Calculated properties

When a full inhibitor layer of butanethiol (bound by BuSH + NH2* → C4H9S* + NH3) on amorphous Si3N4 with 4.3 NH2 and 4.3 NH per 100 Å² of surface (1.16 nm² cell, 2.6 molecules per nm²) is calculated with r2SCAN+rVV10 (remark: one patch of a glass that a learned potential made; the slab has a lower form; this layer may not form), the highest occupied level of the slab relative to vacuum is -5.03 eV and the E_LUMO of the slab relative to E_vac is -0.93 eV.
When a gold substitutional (AuGe) in germanium (charge -1) is calculated with hybrid DFT (HSE06) (remark: rough, as its electronic state depends on the k-points; the force constants are rough), the Au–Ge bond-stretching force constant (4 nearest Ge neighbours) is 6.6 eV/Å².
When the reaction NiCl2* + Si* → NiCl* + SiCl* on Ni/Si-terminated NiSi(111) is calculated with optB88-vdW//rev-vdW-DF2 (remark: the same calculation in rev-vdW-DF2 missed its lab check), the Ea relative to separately adsorbed reactants is 0.50 eV.
When wurtzite Al0.75Sc0.25N with B on 4.17% of the cation sites (stress-free, one quasi-random Al34Sc12B2N48 cell, single domain) is calculated with DFT (LDA) (remark: not checked against measurements), the 33 component of the piezoelectric stress tensor e is 2.52 C/m², the 31 component of the piezoelectric stress tensor e is -0.77 C/m², the 15 component of the piezoelectric stress tensor e is -0.26 C/m² and the effective e31 of a clamped film is -2.28 C/m².
When the gas-phase ligand exchange Al(CH3CH(CH3)O)(CH3)2 + Si2H6 → AlH(CH3)2 + CH3CH(CH3)OSiH2SiH3 is calculated with ωB97X-D3(BJ), the Al-H distance (new bond, first product) is 1.59 Å, the BO_Mayer(Al–H) of the new bond in product 1 is 0.94, the Hirshfeld charge of Al in the first product is 0.55 e, the distance between the newly bonded Si and O atoms in the second product is 1.65 Å, the Si–O Mayer bond order in the second product (new bond) is 1.14 and the Hirshfeld (stockholder) charge on the reaction-centre Si of the second product is 0.29 e.
We ran DD-r2SCAN on B on Si's site next to B on Si's site in alpha-quartz SiO2 (space group P3221) (in its lowest form at each charge) (remark: the pair may not be bound; not checked against measurements) and found that its charge-state transition level (1-/2-) referenced to the VBM is 5.87 eV, its linear pressure coefficient of ε(-1/-2) − E_VBM is -22 meV/GPa and its pressure derivative of the (-1/-2) level depth below the conduction-band minimum is 151 meV/GPa.
We ran ωB97X-D3(BJ) on the Mo(CO)5···HOSiH2OSiH2OH reactant complex on the gas-phase reaction path to MoH(OSiH2OSiH2OH)(CO)5 (singlet; second reactant: a molecular model of a pair of neighbouring silanols; surface modeled: silica) and found that its entropy relative to the separated reactants at 298 K and 1 bar is -187.7 J/(mol K) and its Hirshfeld fragment charge (first reactant) is -0.13 e.
When a Zn atom (bonded to 4 O; to 5 O without the defect; 2.33 Å from the defect) at interstitial H (charge -1; as a hydroxyl; nearest metals Zn at 2.2 Å, Zn at 2.3 Å, Zn at 2.4 Å, Zn at 2.6 Å and In at 2.8 Å) in amorphous In-Zn-O with In:Zn = 1:3 is calculated with LAK on r2SCAN geometries (remark: such values missed their lab check; a learned potential made the glass; it may ionize in a larger cell; metals trap two of the electrons, and in HSE06 such forms are almost never as stable as charge +1), the ⁶⁷Zn NMR quadrupolar coupling parameter C_Q is 15.4 MHz.
We ran transition-state theory on rev-vdW-DF2//r2SCAN+rVV10 on the reaction MoCl4* + H2 → MoHCl3* + HCl on Si(100)-(2×1), with one H on each dimer atom, carrying the product of Si-H* + MoCl5 → Si-MoCl4* + HCl (1.18 nm² cell, gas at 10 Pa) (remark: not checked against measurements) and found that its base-10 logarithm of the per-site net rate in s⁻¹ at 150 °C, assuming no competing reactions is -7.9, its base-10 logarithm of the per-site net rate in s⁻¹ at 250 °C, assuming no competing reactions is -5.9, its base-10 logarithm of the per-site net rate in s⁻¹ at 350 °C, assuming no competing reactions is -4.5 and its base-10 logarithm of the per-site net rate in s⁻¹ at 450 °C, assuming no competing reactions is -3.6.
We ran HISS on an O vacancy with added N near the interface of amorphous HfO2 on amorphous In3GaZn2O8 (6.4 Å into the amorphous In3GaZn2O8 from interface 1) (remark: one site in one model; a lower structure may be missing; includes a wider rearrangement of the stack; not checked against measurements) and found that its passivation reaction energy referenced to N2 molecules, with the Fermi level at mid-gap of amorphous In3GaZn2O8 (negative = exothermic) is 3.26 eV and its E_reaction (passivation by NH3, −3/2 H2) at EF = E_midgap of a-In3GaZn2O8, negative for exothermic is 4.49 eV.
We ran PBEsol on HSE06 geometries on a fluorine atom occupying a nitrogen lattice site adjacent to a gallium-site vacancy (FN–VGa) in gallium mononitride (charge +2, spin 3/2, about Cs symmetry, nucleus: Ga with 4 N at 1.93 to 1.94 Å, 1.93 Å from the atom with the most spin, mean of 2 alike, the higher in isotropic coupling's size of 2 such) (remark: a state with opposed spins is lower; the ground state is unsure; the isotropic part lacks core polarization) and found that its A_iso(⁶⁹Ga) is -31.3 MHz and its ⁶⁹Ga anisotropic hyperfine parameter b (A∥ = a + 2b) is -0.67 MHz.
When the gas-phase ion-pair formation e⁻ + GaMe(dmae) → Ga(dmae)⁺ + CH3⁻ + e⁻ (dmae: 2-dimethylaminoethoxo) is calculated with B2GP-PLYP-D3(BJ)//ωB97X-D3(BJ) (remark: not checked against measurements), the minimum energy thermochemically required for the reaction at 0 K is 8.55 eV.
When the reaction Ti(CH3CH(CH2)CH3)Cl3* → Ti(CH3C(CH2)CH3)Cl3* + H* on Al-terminated γ-TiAl(110) is calculated with r2SCAN+rVV10//rev-vdW-DF2 (remark: the same calculation in rev-vdW-DF2 missed its lab check; the slab's lower magnetic state isn't used; further bonds break past the saddle), the reaction barrier measured from the adsorbed reactant is 0.74 eV.
We ran DD-PBE0 on N on O's site in amorphous Ga2O3 (at an O site originally bonded to Ga at 1.86 Å, Ga at 1.89 Å, Ga at 1.96 Å) (remark: a learned potential made the glass; not checked against measurements, and a related check on crystals missed; a single hole may be bound too weakly; one site in one model) and found that its effective Hubbard correlation energy U of the defect is 0.37 eV.
We ran r2SCAN+rVV10 on Hf(OMe)4 adsorbed on bare monoclinic WO3(001) (coverage 0.92 per nm², intact) (remark: not checked against measurements; partly dissociated, with a bond stretched by over 18%; counts from the monomer, though the vapour can be largely dimers) and found that its energy of adsorption, negative when adsorption is favorable is -2.67 eV.
When the reaction MoCl5 → MoCl4* + Cl* at a full inhibitor layer of (dimethylamino)trimethylsilane (bound by SiMe3(NMe2) + H* → SiC3H9* + C2H7N; 3.9 per nm²) on a-Ta2O5 slab with 4.7 surface OH per nm² (1.27 nm² cell) is calculated with rev-vdW-DF2//r2SCAN+rVV10 (remark: not checked against measurements; from a constrained structure, not a true saddle; includes a rearrangement of the surface; one patch of a glass that a learned potential made; the slab has a lower form), the transition-state energy relative to the separated reactants is 2.86 eV and the ΔE‡ (from the adsorbed state) is 3.35 eV.
When the reaction Ti(N(CH3)2)(Cp)* → Ti(Cp)* + N(CH3)2* on Si/Ti-terminated C54-TiSi2(131) (axes a < b < c) is calculated with harmonic transition-state theory on r2SCAN+rVV10//rev-vdW-DF2 (remark: the same calculation in rev-vdW-DF2 missed its lab check on barriers), the decadic logarithm of the forward rate coefficient in s⁻¹ at 200 °C is -2.0, the decadic logarithm of the forward rate coefficient in s⁻¹ at 300 °C is 0.8, the decadic logarithm of the forward rate coefficient in s⁻¹ at 400 °C is 2.7 and the base-10 logarithm of the per-site reverse rate constant in s⁻¹ at 300 °C and unit coverages is 6.7.
When the gas-phase dissociative electron attachment e⁻ + Mo(NtBu)Cl2 → Mo(NtBu)Cl⁻ + Cl is calculated with B2GP-PLYP-D3(BJ)//ωB97X-D3(BJ) (remark: not checked against measurements; spin-contaminated), the minimum energy thermochemically required for the reaction at 0 K is 2.97 eV.
When an In atom (bonded to 6 O; 3.94 Å from the defect) at interstitial H (charge -1; as H on metal; nearest metals Zn at 1.6 Å, In at 1.8 Å, In at 3.0 Å, Ga at 3.2 Å and In at 3.2 Å) in non-crystalline In–Ga–Zn oxide with [In]:[Ga]:[Zn] = 4:1:1 is calculated with DFT (r2SCAN) (remark: not checked against measurements; a learned potential made the glass; usually not the lowest form at this charge; without the cell's charged background, about 0.2 eV higher per unit of positive charge; with the core hole its sign may differ), the initial-state In 1s core-level binding energy shift relative to the In average in the defect-free film is -0.35 eV and the initial-state contribution to the In 1s binding energy shift, referenced to the same atom with no defect present is -0.50 eV.
We ran rev-vdW-DF2 on the intermediate structure of antiparallel bilayer HfS2 halfway between its AbC-AcB and AbC-BaC states (sites lettered from the bottom, anions in capitals, doped by two symmetric gates, carriers at 300 K, atoms held fixed) (remark: not checked against measurements) and found that its electronic free energy relative to AbC AcB stacking with 3×10¹³ holes per cm² is 11.45 meV per unit cell, its electronic free energy relative to AbC AcB stacking with 1×10¹³ holes per cm² is 11.68 meV per unit cell, its electronic free energy relative to AbC AcB stacking with 0.3×10¹³ holes per cm² is 11.72 meV per unit cell, its electronic free energy relative to AbC AcB stacking with no carriers is 11.74 meV per unit cell, its electronic free energy relative to AbC AcB stacking with 0.3×10¹³ electrons per cm² is 11.76 meV per unit cell and its electronic free energy relative to AbC AcB stacking with 1×10¹³ electrons per cm² is 11.75 meV per unit cell.
We ran r2SCAN with half a core hole on an O atom (neighbours Ga at 1.93 Å (which has 4 O), In at 2.16 Å (5 O), In at 2.17 Å (6 O), In at 2.34 Å (6 O); 2.5 Å from the defect) at an O vacancy (charge 0; the missing O was bonded to 3 In and 1 Ga; nearest metals In at 1.8 Å, In at 2.0 Å, In at 2.2 Å, Ga at 2.4 Å and Ga at 3.3 Å) in amorphous InGaZnO4 (1 eV broadening, energy scale calibrated to ZnO's measured peak) (remark: not checked against measurements; a learned potential made the glass) and found that its σ_peak (O K-edge absorption, 1st of 3 peaks) is 1.14 Mb, its O K-edge absorption cross section at the 2nd of 3 peaks is 0.91 Mb and its peak absorption cross section σ_peak at the oxygen K edge (3rd peak out of 3) is 0.89 Mb.
We ran r2SCAN-D4//ωB97X-D3(BJ) on the gas-phase dissociative ionization e⁻ + PhNO2 → Ph + NO2⁺ + 2 e⁻ (parent molecule: nitrobenzene) and found that its minimum energy thermochemically required for the reaction at 0 K is 12.50 eV.
We ran optB88-vdW//r2SCAN+rVV10 on the reaction O-H* + Ru(EtCp)2 → O-Ru(EtCp)* + EtCpH (Ru(EtCp)2 = bis(ethylcyclopentadienyl)ruthenium) at a full inhibitor layer of acetic acid (bound by AcOH + OH* → C2H3O2* + H2O; 4.1 per nm²), less one molecule per cell, on a-TiO2 slab with 4.1 surface OH per nm² (1.46 nm² cell) (remark: not checked against measurements; one patch of a glass that a learned potential made) and found that its reaction energy from the separated reactants to the adsorbed products is -0.66 eV.
We ran r2SCAN+rVV10 on indium-doped HfO2, antipolar orthorhombic phase (Pbca), 6.25% of cation sites doped, 1.56% of oxygen sites vacant as compensation (stress-free, one quasi-random Hf30In2O63 cell) and found that its cell volume normalised by the number of cation sites is 33.05 Å^3.